Computed values

[r2SCAN] amorphous InGaZnO4, Ga atom (with a share of the trapped electrons; neighbours O at 1.87, 1.88 and 1.98 Å; nearest metal Ga at 2.53 Å; 1.46 Å from the defect) at an O vacancy (charge 0; the missing O was bonded to 2 Ga and 1 Zn; nearest metals Ga at 1.4 Å, Ga at 1.5 Å, Zn at 2.8 Å, In at 2.9 Å and In at 3.4 Å) (remark: such values missed their lab check; a learned potential made the glass; includes a lasting rearrangement of the glass): ⁷¹Ga QCC (C_Q) = 15.3 MHz, electric-field-gradient (EFG) asymmetry η = 0.75